Simulation summary

Within HSE06 + one-dimensional multiphonon theory, Ge_Zr in monoclinic zirconium oxide (net spin 0 μB at charge 0 and 1 μB at charge -1) (remark: one charge is never the lowest (negative U); from an extrapolated curve; near or past the s-wave limit, so it only shows fast capture; such values missed their lab check badly, and real capture can be far faster) is found to have a direct multiphonon capture cross-section at 300 K (electron capture at charge 0) of 1.1e-14 cm², a direct multiphonon capture cross-section at 150 K (electron capture at charge 0) of 1.2e-14 cm², a direct multiphonon capture cross-section at 450 K (electron capture at charge 0) of 1e-14 cm², a direct multiphonon capture coefficient at 300 K (electron capture at charge 0) of 7.1e-08 cm³/s and an activation energy of the capture cross-section near 300 K (electron capture at charge 0) of 0.00 eV.
Within HSE06 + one-dimensional multiphonon theory, Se_O in monoclinic hafnium dioxide (on the O site with 3 Hf neighbours at a mean 2.08 Å, net spin 0 μB at charge +4 and 1 μB at charge +3, in a metastable form at charge +4) (remark: it has rearranged away from the named sites; one charge is never the lowest (negative U); other routes probably dominate; such values missed their lab check badly, and real capture can be far faster) is found to have a direct multiphonon capture cross-section at 300 K (electron capture at charge +4) of 3.2e-24 cm², a direct multiphonon capture cross-section at 150 K (electron capture at charge +4) of 1.3e-24 cm², a direct multiphonon capture cross-section at 450 K (electron capture at charge +4) of 1.8e-23 cm², a direct multiphonon capture coefficient at 300 K (electron capture at charge +4) of 3e-17 cm³/s and an activation energy of the capture cross-section near 300 K (electron capture at charge +4) of 0.08 eV.
Within HISS + one-dimensional multiphonon theory with HSE06 coupling, a vacancy of Si in HfSiO4 in I41/amd (net spin 4 μB at charge +2 and 3 μB at charge +1, in a metastable form at charge +1) (remark: the same atoms are lower as another defect; depends on where the coupling is taken; such values missed their lab check badly, and real capture can be far faster) is found to have a direct multiphonon capture cross-section at 300 K (hole capture at charge +1) of 1e-21 cm².
Within r2SCAN + one-dimensional multiphonon theory with HSE06 coupling, C_i in alpha-aluminium oxide in R-3c (net spin 0 μB at charge 0 and 1 μB at charge -1) (remark: a lower electronic state was found; from an extrapolated curve; other routes probably dominate; such values missed their lab check badly, and real capture can be far faster) is found to have a direct multiphonon capture cross-section at 300 K (hole capture at charge -1) of 5.5e-22 cm².